Calculated properties

With r²SCAN-D4/SMD//B3LYP-D4 with no outer waters, we obtain for the reaction of [Cu(H2O)6]²⁺ with C2H3N in water to give [Cu(C2H3N)(H2O)5]²⁺ and H2O (ligand, in any protonation state: acetonitrile) (remark: the same calculation in ωB97M-V/SMD missed its lab check; the method's mean absolute error on like measurements is 8.8 log units) a log K for binding at 25 °C of 0.6.
With r²SCAN-D4/SMD//B3LYP-D4 with no outer waters, we obtain for the reaction [Sr(H2O)9]²⁺ + F⁻ ⇌ [SrF(H2O)7]⁺ + 2 H2O in aqueous solution (remark: the same calculation in ωB97M-V/SMD missed its lab check; the method's mean absolute error on like measurements is 8.8 log units) a log K for binding at 25 °C of 12.0.
Calculations on the formation of [ZnCl3(H2O)]⁻ from [ZnCl2(H2O)2] and Cl⁻ in water with release of H2O with ωB97M-V/SMD//B3LYP-D4 with no outer waters (remark: this method missed its lab check; the method's mean absolute error on like measurements is 8.1 log units) yield a log K for binding at 25 °C of 8.4 and a ΔG°_rxn(25 °C) of -47.9 kJ mol⁻¹.
Calculations on the aqueous equilibrium [Co(H2O)6]³⁺ + C2H4NO2⁻ ⇌ [Co(C2H4NO2)(H2O)4]²⁺ + 2 H2O (ligand, in any protonation state: glycinate) with PBE0-D3(BJ)/SMD//B3LYP-D4 with 12 explicit outer waters (remark: the same calculation in ωB97M-V/SMD missed its lab check; the method's mean absolute error on like measurements is 2.2 log units) yield a log K for binding at 25 °C of 19.6.
Calculations on the complexation equilibrium [Zn(C3H2O4)(H2O)4](aq) + C3H2O4²⁻(aq) ⇌ [Zn(C3H2O4)2(H2O)]²⁻(aq) + 3 H2O (ligand, in any protonation state: malonate) with ωB97M-V/SMD//B3LYP-D4 with no outer waters (remark: this method missed its lab check; the method's mean absolute error on like measurements is 8.1 log units) yield a log K for binding at 25 °C of 10.7 and a ΔG°_rxn(25 °C) of -61.2 kJ mol⁻¹.
With DLPNO-CCSD(T)/CBS//B3LYP-D4 plus ωB97M-V/SMD solvation with no outer waters, we obtain for the binding of NO2⁻ to [Cu(H2O)4]⁺ in water to form [Cu(NO2)(H2O)3] and H2O (ligand, in any protonation state: nitrite) (remark: the same calculation in ωB97M-V/SMD missed its lab check; the method's mean absolute error on like measurements is 9.5 log units) a log K for binding at 25 °C of 6.2.
With PBE0-D3(BJ)/SMD//B3LYP-D4 with 12 explicit outer waters, we obtain for the formation of [Ir(NH3)6]³⁺ from [Ir(NH3)5(H2O)]³⁺ and NH3 in water with loss of H2O (remark: the same calculation in ωB97M-V/SMD missed its lab check; the method's mean absolute error on like measurements is 2.2 log units) a log K for binding at 25 °C of 8.0.
With PBE0-D3(BJ)/SMD//B3LYP-D4 with 12 explicit outer waters, we obtain for the aqueous complexation reaction [Al(H2O)6]³⁺ + C5H7NO4²⁻ = [Al(C5H8NO4)(OH)(H2O)4]⁺ + H2O (ligand, in any protonation state: L-glutamate) (remark: the same calculation in ωB97M-V/SMD missed its lab check; the method's mean absolute error on like measurements is 2.2 log units) a log K for binding at 25 °C of 11.1.
Calculations on the ligand exchange [Fe(H2O)6]²⁺ + C2H6O7P2²⁻ ⇄ [Fe(C2H6O7P2)(H2O)4]⁰ + 2 H2O in aqueous medium (ligand, in any protonation state: 1-hydroxyethane-1,1-diphosphonate) with LC-ωPBE-D3(BJ)/SMD//B3LYP-D4 with no outer waters (remark: the same calculation in ωB97M-V/SMD missed its lab check; the method's mean absolute error on like measurements is 8.8 log units) yield a log K for binding at 25 °C of 15.0.
With r²SCAN-D4/SMD//B3LYP-D4 with 12 explicit outer waters, we obtain for the formation of [Ti(NH3)(H2O)5]³⁺ from [Ti(H2O)6]³⁺ and NH3 in water with loss of H2O (remark: the same calculation in ωB97M-V/SMD missed its lab check; the method's mean absolute error on like measurements is 1.9 log units) a log K for binding at 25 °C of 2.0.
With DLPNO-CCSD(T)/CBS//B3LYP-D4 plus ωB97M-V/SMD solvation with no outer waters, we obtain for the ligand exchange [Cd(H2O)7]²⁺ + C2O4²⁻ ⇄ [Cd(C2O4)(H2O)4]⁰ + 3 H2O in aqueous medium (ligand, in any protonation state: oxalate) (remark: the same calculation in ωB97M-V/SMD missed its lab check; the method's mean absolute error on like measurements is 9.5 log units) a log K for binding at 25 °C of 14.9.
With DLPNO-CCSD(T)/CBS//B3LYP-D4 plus ωB97M-V/SMD solvation with no outer waters, we obtain for the formation of [In(NH3)(H2O)5]³⁺ from [In(H2O)6]³⁺ and NH3 in water with loss of H2O (remark: the same calculation in ωB97M-V/SMD missed its lab check; the method's mean absolute error on like measurements is 9.5 log units) a log K for binding at 25 °C of 8.9.
Calculations on the reaction [Bi(H2O)8]³⁺ + C2H8N2 ⇌ [Bi(C2H8N2)(H2O)5]³⁺ + 3 H2O in aqueous solution (ligand, in any protonation state: ethylenediamine) with LC-ωPBE-D3(BJ)/SMD//B3LYP-D4 with no outer waters (remark: the same calculation in ωB97M-V/SMD missed its lab check; the method's mean absolute error on like measurements is 8.8 log units) yield a log K for binding at 25 °C of 16.5.
Calculations on [In(H2O)6]³⁺ + H2PO2⁻ ⇌ [In(H2PO2)(H2O)5]²⁺ + H2O in water (ligand, in any protonation state: hypophosphite) with PBE0-D3(BJ)/SMD//B3LYP-D4 with no outer waters (remark: the same calculation in ωB97M-V/SMD missed its lab check; the method's mean absolute error on like measurements is 8.8 log units) yield a log K for binding at 25 °C of 11.8.
With ωB97M-V/SMD//B3LYP-D4 with no outer waters, we obtain for the reaction of [Pt(H2O)4]²⁺ with C3H4N2 in water to give [Pt(C3H4N2)(H2O)3]²⁺ and H2O (ligand, in any protonation state: imidazole) (remark: this method missed its lab check; the method's mean absolute error on like measurements is 8.1 log units) a log K for binding at 25 °C of 15.3 and a ΔG°_rxn(25 °C) of -87.5 kJ mol⁻¹.
With ωB97M-V/C-PCM//B3LYP-D4 with no outer waters, we obtain for the aqueous complexation of [Cd(H2O)7]²⁺ by NH2OH yielding [Cd(NH2OH)(H2O)5]²⁺ + 2 H2O (ligand, in any protonation state: hydroxylamine) (remark: the same calculation in ωB97M-V/SMD missed its lab check) a log K for binding at 25 °C of 2.3.
Calculations on the aqueous ligand exchange [Fe(H2O)6]²⁺ + Cl⁻ → [FeCl(H2O)5]⁺ + H2O with ωB97M-V/SMD//B3LYP-D4 with no outer waters (remark: this method missed its lab check; the method's mean absolute error on like measurements is 8.1 log units) yield a log K for binding at 25 °C of 7.8 and a ΔG°_rxn(25 °C) of -44.4 kJ mol⁻¹.
With PBE0-D3(BJ)/SMD//B3LYP-D4 with no outer waters, we obtain for [Fe(H2O)6]³⁺ + C6H4N3⁻ ⇌ [Fe(C6H5N3)(OH)(H2O)4]²⁺ + H2O in water (ligand, in any protonation state: benzotriazole) (remark: the same calculation in ωB97M-V/SMD missed its lab check; the method's mean absolute error on like measurements is 8.8 log units) a log K for binding at 25 °C of 20.9.
With LC-ωPBE-D3(BJ)/SMD//B3LYP-D4 with no outer waters, we obtain for the ligand exchange [Pb(H2O)6]²⁺ + SO4²⁻ ⇄ [Pb(SO4)(H2O)3]⁰ + 3 H2O in aqueous medium (ligand, in any protonation state: sulfate) (remark: the same calculation in ωB97M-V/SMD missed its lab check; the method's mean absolute error on like measurements is 8.8 log units) a log K for binding at 25 °C of 12.2.
Calculations on the aqueous equilibrium [Cu(H2O)4]⁺ + C5HF6O2⁻ ⇌ [Cu(C5HF6O2)(H2O)2] + 2 H2O (ligand, in any protonation state: hexafluoroacetylacetonate) with ωB97M-V/SMD//B3LYP-D4 with no outer waters (remark: this method missed its lab check; the method's mean absolute error on like measurements is 8.1 log units) yield a log K for binding at 25 °C of 4.1 and a ΔG°_rxn(25 °C) of -23.5 kJ mol⁻¹.
With LC-ωPBE-D3(BJ)/SMD//B3LYP-D4 with no outer waters, we obtain for the solution-phase equilibrium C3H3N2⁻ + [Cu(H2O)6]²⁺ ⇌ [Cu(C3H4N2)(OH)(H2O)3]⁺ + 2 H2O (solvent: water) (ligand, in any protonation state: pyrazole) (remark: the same calculation in ωB97M-V/SMD missed its lab check; the method's mean absolute error on like measurements is 8.8 log units) a log K for binding at 25 °C of 22.3.
With r²SCAN-D4/SMD//B3LYP-D4 with no outer waters, we obtain for the aqueous equilibrium [Pb(H2O)6]²⁺ + C3H4N2 ⇌ [Pb(C3H4N2)(H2O)3]²⁺ + 3 H2O (ligand, in any protonation state: imidazole) (remark: the same calculation in ωB97M-V/SMD missed its lab check; the method's mean absolute error on like measurements is 8.8 log units) a log K for binding at 25 °C of 2.5.
With ωB97M-V/SMD//B3LYP-D4 with no outer waters, we obtain for the ligand substitution [Zn(H2O)6]²⁺ + CHO2⁻ ⇄ [Zn(CHO2)(H2O)5]⁺ + H2O in aqueous medium (ligand, in any protonation state: formate) (remark: this method missed its lab check; the method's mean absolute error on like measurements is 8.1 log units) a log K for binding at 25 °C of 5.9 and a ΔG°_rxn(25 °C) of -33.7 kJ mol⁻¹.
With DLPNO-CCSD(T)/CBS//B3LYP-D4 plus ωB97M-V/SMD solvation with no outer waters, we obtain for the complexation reaction [YF2(H2O)6]⁺ + F⁻ → [YF3(H2O)4] + 2 H2O in water (remark: the same calculation in ωB97M-V/SMD missed its lab check; the method's mean absolute error on like measurements is 9.5 log units) a log K for binding at 25 °C of 16.8.